DFT results

When AgGaSn2 (P4/mmm) is calculated with DFT-r2SCAN, the reflectance (450 nm) is 81 %, the reflectance (550 nm) is 83 %, the reflectance (633 nm) is 80 % and the reflectance (650 nm) is 80 %.

We ran DFT-r2SCAN on Mn$_3$CrTe$_4$ (No. 164) and found that its density is 6.28 g/cm³.

We ran DFT-r2SCAN on Mg$_4$Cu$_3$Au (No. 123) and found that its unscreened plasma energy of free electrons is 8.10 eV, its least unscreened plasma energy over polarisations is 7.99 eV, its lowest plasmon is 11.42 eV, its plasmonic quality −ε1/ε2 at 633 nm is 1.3, its sunlight absorbed by an opaque piece is 17 % and its daylight through a 10 nm film is 23 %.

We ran DFT-r2SCAN on BaMgRhAl$_2$ (No. 123) and found that its plasma frequency is 2.60 eV, its rms Fermi velocity is 4.18 ×10⁵ m/s, its resistivity times mean free path is 33.5 ×10⁻¹⁶ Ω m², its lowest plasma frequency is 2.34 eV, its highest plasma frequency is 2.72 eV and its resistivity times mean free path along best axis is 30.7 ×10⁻¹⁶ Ω m².

We ran DFT-r2SCAN on Sr$_5$CaAu$_6$ (No. 71) and found that its mean Bader charge (Sr) is 1.35 e, its mean Bader charge (Ca) is 1.40 e and its mean Bader charge (Au) is -1.36 e.

When Ca$_6$IrPt (No. 163) is calculated with DFT-r2SCAN, the formation energy is -0.4 eV per atom.

We ran DFT-HSE06 on Rb2LiAlSb2 (Ibam) and found that its calculated band gap is 1.8 eV.

When RuRh$_2$Pt$_6$ (No. 12) is calculated with DFT-r2SCAN, the field gradient Vzz (Ru) is 0.97 ×10²¹ V/m², the field gradient's asymmetry (Ru) is 0.94, the quadrupole coupling size (Ru) is 10.8 MHz, the highest NQR line (Ru) is 2.90 MHz, the field gradient Vzz (Rh) is 1.38 ×10²¹ V/m² and the field gradient's asymmetry (Rh) is 0.50.

We ran r²SCAN+U shifted to the HSE06 gap on Ba$_2$VO$_4$ (No. 14) and found that its refractive index at 589 nm (at 8° from c) is 1.94, its refractive index at 589 nm (nearly perpendicular to the bc plane) is 1.98 and its refractive index at 589 nm (along b) is 1.98.

When MgCrBO$_4$ (No. 62) is calculated with r²SCAN+U shifted to the HSE06 gap, the onset of direct absorption at 1 per μm is 5.48 eV, the calculated onset above band gap is 0.26 eV, the onset of direct absorption at 10 per μm is 6.13 eV, the direct absorption at 589 nm is 0.00 per μm and the efficiency of an ideal solar cell 0.5 μm thick by direct absorption is 0.0 %.

When NaAcP2S6 (P-1) is calculated with DFT-r2SCAN, the electrons per atom (filled shells, Ac 6d) is 1.7, the electrons per atom (filled shells, Ac 5f) is 0.4, the band centre from the valence band top (filled shells, Ac 5f) is -1.91 eV, the electrons per atom (filled shells, P 3p) is 2.9, the electrons per atom (filled shells, S 3p) is 4.6 and the band centre from the valence band top (filled shells, S 3p) is -1.97 eV.

When CsPtO$_2$ (No. 63) is calculated with r²SCAN+rVV10, the bulk modulus is 34 GPa.

We ran DFT-r2SCAN on Fe3AgN (Pm-3m) and found that its colour CIELAB (L*) is 75, its colour CIELAB (a*) is 5, its colour CIELAB (b*) is 2 and its colour CIELAB (C*) is 5.

When cubic calcium hexafluorosilicate (Fm-3m, cubic) is calculated with DFT-HSE06, the calculated least direct gap is 9.72 eV and the calculated band gap with spin-orbit coupling is 9.71 eV.

We ran r²SCAN+rVV10 on NaTlPuBr$_6$ (No. 163) and found that its formation energy is -1.5 eV per atom.

We ran DFT-r2SCAN on ScCo5Ga7 (Imm2) (remark: metallic, and in good metals electrons carry most of the heat) and found that its bulk over shear modulus is 1.84, its longitudinal sound speed is 5.47 km/s, its transverse sound speed is 3.07 km/s, its mean sound speed is 3.42 km/s, its Debye temperature is 426 K and its minimum lattice thermal conductivity is 1.1 W/(m K).